First-principles data

Calculations on the (010) surface of CoPt6Ni5 (Cmmm) (5.7 Å film) with PBEsol yield a surface energy per unit area of 2.46 J/m^2. Calculations on tetragonal Ir₂Sc₃Sn (P4/mmm, No. 123) with r²SCAN yield a density of states within about 0.4 eV of the Fermi energy of 0.388 states/eV per atom. With PBEsol, we obtain for a neutral Yᵢ center in hexagonal CaPd₆Y (P6̄m2, No. 187) (supercell size: 24 atoms, reference: pure elements) (remark: doubtful: the cell, or its vacuum, may be too small for this result) a formation energy of 1.86 eV. Calculations on Mg2Hg4Se3Te3 (P1) with r²SCAN yield a lattice constant a of 4.490 angstrom, a cell parameter along the b axis of 8.945 angstrom and a unit-cell parameter c of 9.911 angstrom. With PET-OMAD-S (machine-learned potential), we obtain for a neutral v_{S} center (next to 3 Hg and 1 Zn) in monoclinic HgSSeZn (Pm, No. 6) (supercell size: 32 atoms, reference: pure elements) a formation energy of 1.29 eV. With HISS, we obtain for monoclinic CaGa₄Pd₂Si₂Sr (C2, No. 5) a density of states within about 0.4 eV of the Fermi energy of 0.235 states/eV per atom and a mixing energy relative to CaPdGa₂Si and SrPdGa₂Si in the Imm2 structure of 3.036 meV/atom. With HSE06, we obtain for delafossite silver indium oxide (R3̄m, No. 166) a computed width of the largest electronic gap close to E_F of 1.626 eV and a computed energy separation between the highest filled and lowest empty states of 1.626 eV. Experimentally, it has a band gap of 1.92 eV (α, delafossite). With HSE06, we obtain for a (10-10) film of Ta2Fe3Co (about 12 Å thick (on the ordered crystal's own axes)) (remark: doubtful: the cells may be in different spin or electronic states, so their differences needn't come from the stated change) a magnetic moment of 1.41 μB/atom.